DFT results

1. Li3AlBi2 (space group Ibam): r²SCAN vibrational free energy (50 K) 31 meV/atom, vibrational free energy (100 K) 25 meV/atom, vibrational free energy (200 K) 2 meV/atom, vibrational free energy (298 K) -31 meV/atom, vibrational free energy (600 K) -175 meV/atom, vibrational free energy (1000 K) -426 meV/atom
2. K$_{2}$Se$_{5}$Sn$_{2}$ (space group C2/c): r2SCAN+rVV10 vibrational free energy (50 K) 22 meV/atom, vibrational free energy (100 K) 15 meV/atom, vibrational free energy (200 K) -12 meV/atom, vibrational free energy (298 K) -50 meV/atom, vibrational free energy (600 K) -212 meV/atom, vibrational free energy (1000 K) -485 meV/atom
3. Ba2Co(OH)6 (space group P21/c): r2SCAN+U vibrational free energy (50 K) 151 meV/atom, vibrational free energy (100 K) 149 meV/atom, vibrational free energy (200 K) 139 meV/atom, vibrational free energy (298 K) 123 meV/atom, vibrational free energy (600 K) 43 meV/atom, vibrational free energy (1000 K) -111 meV/atom
4. Ga$_{2}$Mn$_{2}$Se$_{5}$ (space group P$\bar{3}$m1): r2SCAN+rVV10 vibrational free energy (50 K) 26 meV/atom, vibrational free energy (100 K) 21 meV/atom, vibrational free energy (200 K) -1 meV/atom, vibrational free energy (298 K) -35 meV/atom, vibrational free energy (600 K) -182 meV/atom, vibrational free energy (1000 K) -437 meV/atom
5. Mn2PS6 (space group P-31m): r2SCAN+rVV10 vibrational free energy (50 K) 50 meV/atom, vibrational free energy (100 K) 48 meV/atom, vibrational free energy (200 K) 39 meV/atom, vibrational free energy (298 K) 20 meV/atom, vibrational free energy (600 K) -77 meV/atom, vibrational free energy (1000 K) -264 meV/atom
6. AgFeO$_{7}$V$_{2}$ (space group P$\bar{1}$): r2SCAN+U vibrational free energy (50 K) 68 meV/atom, vibrational free energy (100 K) 66 meV/atom, vibrational free energy (200 K) 54 meV/atom, vibrational free energy (298 K) 35 meV/atom, vibrational free energy (600 K) -60 meV/atom, vibrational free energy (1000 K) -240 meV/atom
7. AgAl$_{2}$CuTe$_{4}$ (space group I$\bar{4}$): r2SCAN+rVV10 vibrational free energy (50 K) 27 meV/atom, vibrational free energy (100 K) 21 meV/atom, vibrational free energy (200 K) -4 meV/atom, vibrational free energy (298 K) -39 meV/atom, vibrational free energy (600 K) -191 meV/atom, vibrational free energy (1000 K) -452 meV/atom
8. Co$_{2}$NNb$_{4}$ (space group Fd$\bar{3}$m): r²SCAN vibrational free energy (50 K) 43 meV/atom, vibrational free energy (100 K) 41 meV/atom, vibrational free energy (200 K) 27 meV/atom, vibrational free energy (298 K) 4 meV/atom, vibrational free energy (600 K) -109 meV/atom, vibrational free energy (1000 K) -317 meV/atom
9. PrSc3(BO3)4 (space group C2/c): r²SCAN vibrational free energy (50 K) 97 meV/atom, vibrational free energy (100 K) 96 meV/atom, vibrational free energy (200 K) 89 meV/atom, vibrational free energy (298 K) 77 meV/atom, vibrational free energy (600 K) 7 meV/atom, vibrational free energy (1000 K) -136 meV/atom
10. Fe15Co (space group Pm-3m): r²SCAN vibrational free energy (50 K) 41 meV/atom, vibrational free energy (100 K) 39 meV/atom, vibrational free energy (200 K) 27 meV/atom, vibrational free energy (298 K) 5 meV/atom, vibrational free energy (600 K) -104 meV/atom, vibrational free energy (1000 K) -308 meV/atom
11. stannite Cu$_{2}$HgSiTe$_{4}$ (space group I$\bar{4}$2m): r2SCAN+rVV10 vibrational free energy (50 K) 24 meV/atom, vibrational free energy (100 K) 17 meV/atom, vibrational free energy (200 K) -10 meV/atom, vibrational free energy (298 K) -47 meV/atom, vibrational free energy (600 K) -207 meV/atom, vibrational free energy (1000 K) -478 meV/atom
12. Al$_{10}$Ba$_{3}$O$_{20}$Ti (space group C2/m): r²SCAN vibrational free energy (50 K) 81 meV/atom, vibrational free energy (100 K) 80 meV/atom, vibrational free energy (200 K) 72 meV/atom, vibrational free energy (298 K) 59 meV/atom, vibrational free energy (600 K) -16 meV/atom, vibrational free energy (1000 K) -168 meV/atom
13. Cu$_{2}$NiO$_{3}$ (space group Pmmn): r2SCAN+U vibrational free energy (50 K) 58 meV/atom, vibrational free energy (100 K) 57 meV/atom, vibrational free energy (200 K) 47 meV/atom, vibrational free energy (298 K) 30 meV/atom, vibrational free energy (600 K) -62 meV/atom, vibrational free energy (1000 K) -240 meV/atom
14. AgCuIn$_{2}$Te$_{4}$ (space group I$\bar{4}$): r2SCAN+rVV10 vibrational free energy (50 K) 19 meV/atom, vibrational free energy (100 K) 11 meV/atom, vibrational free energy (200 K) -19 meV/atom, vibrational free energy (298 K) -61 meV/atom, vibrational free energy (600 K) -232 meV/atom, vibrational free energy (1000 K) -519 meV/atom
15. Ba$_{2}$P$_{2}$Se$_{6}$ (space group P2$_{1}$/c): r2SCAN+rVV10 vibrational free energy (50 K) 31 meV/atom, vibrational free energy (100 K) 25 meV/atom, vibrational free energy (200 K) 1 meV/atom, vibrational free energy (298 K) -34 meV/atom, vibrational free energy (600 K) -182 meV/atom, vibrational free energy (1000 K) -438 meV/atom
16. Zn2Fe3RhO8 (space group R-3m): r2SCAN+U vibrational free energy (50 K) 67 meV/atom, vibrational free energy (100 K) 65 meV/atom, vibrational free energy (200 K) 58 meV/atom, vibrational free energy (298 K) 43 meV/atom, vibrational free energy (600 K) -39 meV/atom, vibrational free energy (1000 K) -204 meV/atom
17. marcasite LiO2 (space group Pnnm): r²SCAN vibrational free energy (50 K) 73 meV/atom, vibrational free energy (100 K) 72 meV/atom, vibrational free energy (200 K) 64 meV/atom, vibrational free energy (298 K) 49 meV/atom, vibrational free energy (600 K) -33 meV/atom, vibrational free energy (1000 K) -196 meV/atom
18. BaLaN$_{3}$Zr (space group P2$_{1}$/m): r²SCAN vibrational free energy (50 K) 48 meV/atom, vibrational free energy (100 K) 45 meV/atom, vibrational free energy (200 K) 31 meV/atom, vibrational free energy (298 K) 8 meV/atom, vibrational free energy (600 K) -103 meV/atom, vibrational free energy (1000 K) -308 meV/atom
19. YMoN3 (space group C2/c): r²SCAN vibrational free energy (50 K) 73 meV/atom, vibrational free energy (100 K) 71 meV/atom, vibrational free energy (200 K) 62 meV/atom, vibrational free energy (298 K) 46 meV/atom, vibrational free energy (600 K) -40 meV/atom, vibrational free energy (1000 K) -207 meV/atom
20. orthorhombic LiMgN: r²SCAN vibrational free energy (50 K) 75 meV/atom, vibrational free energy (100 K) 75 meV/atom, vibrational free energy (200 K) 70 meV/atom, vibrational free energy (298 K) 59 meV/atom, vibrational free energy (600 K) -9 meV/atom, vibrational free energy (1000 K) -155 meV/atom
21. P$_{8}$Sr$_{5}$ (space group C2/m): r2SCAN+rVV10 vibrational free energy (50 K) 38 meV/atom, vibrational free energy (100 K) 35 meV/atom, vibrational free energy (200 K) 18 meV/atom, vibrational free energy (298 K) -9 meV/atom, vibrational free energy (600 K) -132 meV/atom, vibrational free energy (1000 K) -355 meV/atom
22. GdBi2O4Cl (space group P4/mmm): r²SCAN vibrational free energy (50 K) 47 meV/atom, vibrational free energy (100 K) 43 meV/atom, vibrational free energy (200 K) 28 meV/atom, vibrational free energy (298 K) 4 meV/atom, vibrational free energy (600 K) -111 meV/atom, vibrational free energy (1000 K) -320 meV/atom
23. TlClO4 (space group Pnma): r²SCAN vibrational free energy (50 K) 77 meV/atom, vibrational free energy (100 K) 71 meV/atom, vibrational free energy (200 K) 50 meV/atom, vibrational free energy (298 K) 22 meV/atom, vibrational free energy (600 K) -95 meV/atom, vibrational free energy (1000 K) -304 meV/atom
24. BaO$_{11}$P$_{4}$ (space group P2$_{1}$/c): r²SCAN vibrational free energy (50 K) 96 meV/atom, vibrational free energy (100 K) 94 meV/atom, vibrational free energy (200 K) 84 meV/atom, vibrational free energy (298 K) 67 meV/atom, vibrational free energy (600 K) -13 meV/atom, vibrational free energy (1000 K) -170 meV/atom
25. MnS$_{4}$ScZn (space group Imma): r²SCAN vibrational free energy (50 K) 39 meV/atom, vibrational free energy (100 K) 36 meV/atom, vibrational free energy (200 K) 21 meV/atom, vibrational free energy (298 K) -4 meV/atom, vibrational free energy (600 K) -122 meV/atom, vibrational free energy (1000 K) -337 meV/atom
26. As$_{2}$BaGa$_{2}$O$_{7}$ (space group R32): r²SCAN vibrational free energy (50 K) 63 meV/atom, vibrational free energy (100 K) 60 meV/atom, vibrational free energy (200 K) 45 meV/atom, vibrational free energy (298 K) 23 meV/atom, vibrational free energy (600 K) -80 meV/atom, vibrational free energy (1000 K) -273 meV/atom
27. FeNi$_{2}$O$_{6}$Ta (space group R3): r2SCAN+U vibrational free energy (50 K) 66 meV/atom, vibrational free energy (100 K) 65 meV/atom, vibrational free energy (200 K) 57 meV/atom, vibrational free energy (298 K) 42 meV/atom, vibrational free energy (600 K) -41 meV/atom, vibrational free energy (1000 K) -206 meV/atom
28. ordered Cd$_{0.5}$Zn$_{0.5}$CoF$_{4}$ (space group Cmmm): r2SCAN+U vibrational free energy (50 K) 46 meV/atom, vibrational free energy (100 K) 44 meV/atom, vibrational free energy (200 K) 31 meV/atom, vibrational free energy (298 K) 8 meV/atom, vibrational free energy (600 K) -101 meV/atom, vibrational free energy (1000 K) -303 meV/atom
29. C$_{4}$H$_{6}$ClLiN$_{2}$ (space group Pca2$_{1}$): r2SCAN+rVV10 vibrational free energy (50 K) 186 meV/atom, vibrational free energy (100 K) 184 meV/atom, vibrational free energy (200 K) 173 meV/atom, vibrational free energy (298 K) 158 meV/atom, vibrational free energy (600 K) 85 meV/atom, vibrational free energy (1000 K) -51 meV/atom
30. Mo$_{2}$O$_{12}$Y$_{5}$ (space group Pmn2$_{1}$): r2SCAN+U vibrational free energy (50 K) 64 meV/atom, vibrational free energy (100 K) 63 meV/atom, vibrational free energy (200 K) 54 meV/atom, vibrational free energy (298 K) 38 meV/atom, vibrational free energy (600 K) -48 meV/atom, vibrational free energy (1000 K) -217 meV/atom
31. Sb$_{10}$Se$_{3}$ (space group R$\bar{3}$m): r2SCAN+rVV10 vibrational free energy (50 K) 17 meV/atom, vibrational free energy (100 K) 10 meV/atom, vibrational free energy (200 K) -20 meV/atom, vibrational free energy (298 K) -62 meV/atom, vibrational free energy (600 K) -235 meV/atom, vibrational free energy (1000 K) -524 meV/atom
32. AgCr$_{3}$O$_{8}$ (space group C2/m): r2SCAN+U vibrational free energy (50 K) 74 meV/atom, vibrational free energy (100 K) 73 meV/atom, vibrational free energy (200 K) 62 meV/atom, vibrational free energy (298 K) 45 meV/atom, vibrational free energy (600 K) -42 meV/atom, vibrational free energy (1000 K) -211 meV/atom